First-principles data

With r²SCAN, of the electrons alone, at long wavelengths, we obtain for Rb2HfF6 in P-3m1 a birefringence of 0.018 and a refractive index n of 1.474.